r2SCAN+D3(BJ) gives a substitutional Sb impurity at the S site (SbS) (site 3 of 7) in W3MoS7Se (P3m1, No. 156) (x_Sb = 4.76%) a unit cell dimension a of 3.196 Å, a lattice parameter c of 25.11 Å, an avg. dopant–NN distance (3 neighbors) of 2.750 Å and a ΔV_atom/V_atom of 1.492 %.

MS2 predicts that AuGaSTe (R3m, No. 160) has an electronic DOS in a window of about ±0.2 eV centered on the Fermi energy of 0.113 states/eV per atom.

PBE+D4 predicts that a neutral Sb vacancy (site 4 of 6) in Ga5AlSb6 (P3m1) (36-atom cell, from the pure elements) (remark: doubtful: it includes the strain energy of another functional's geometry) has an E_f of 2.97 eV.

r2SCAN gives Cd2HgSTe2 (P3m1, No. 156) a unit cell dimension a of 4.486 Å and a lattice parameter c of 11.00 Å.

PBE0@PBE predicts that a 2D form of Mo2SeS3 (Cm, No. 8) (1 layer thick) (remark: doubtful) has an E_vac − E_CBM of 3.11 eV.

PBE gives the As2Sb2S3Te3 (010) surface (C2/m, No. 12) (slab thickness = 8.0 Å) a computed energy band gap of 1.25 eV.

optB86b-vdW gives beta-nickel monoaluminide (remark: doubtful: it includes the strain energy of another functional's geometry) a formation energy from the elements of -0.67 eV atom⁻¹. In the lab, NiAl (Pm-3m) shows a formation enthalpy of -28.3 kcal/mol (CsCl type, 298 K).

PBE+D3(BJ) gives the (100) face of lithium aluminum gallium oxide (Li3AlGa2O6) (C2/m, No. 12) (slab thickness = 8.4 Å) a work function of 5.14 eV.

PBE predicts that neutral interstitial H (H_i) in tantalum niobium oxide (TaNbO5) (Cm, No. 8) (28 atoms per supercell) (remark: doubtful) has a net spin magnetisation per cell of 0.406 Bohr magnetons and a maximum atom-resolved spin moment of 0.108 Bohr magnetons.

PET-OMat-S (machine-learned potential) predicts that the (100) face of Fe-Co-Ni compound FeCoNi (I4mm, No. 107) (slab thickness = 6.1 Å) has a surface energy γ of 2.42 J/m2.

PBE0 gives C (Fd-3m) a computed energy band gap of 6.59 eV. Experiment gives it a band gap of 5.5 eV (diamond, 298 K).

mBJ gives zinc nickel oxide (ZnNi3O4) (R-3m, No. 166) a computed largest energy gap near the Fermi level of 3.717 eV and a computed ε(lowest unoccupied) − ε(highest occupied) of 3.717 eV.

PET-OMat-S (machine-learned potential) gives Si6Ge5Sn (P3m1, No. 156) a formation energy from the elements of 0.06 eV atom⁻¹.

r2SCAN gives a neutral Mo vacancy in MoReS2Te2 (Imm2) (24-atom cell) an electronic DOS in a window of about ±0.4 eV centered on the Fermi energy of 0.401 states/eV per atom.

r2SCAN predicts that the (11-20) face of strontium aluminum silicide (SrAlSi) (P-6m2, No. 187) (slab thickness = 4.2 Å) has a work function of 3.43 eV.

PBEsol gives MgZn2 (Cmcm) an average distance from Mg to its 12 nearest neighbors of 2.941 Å.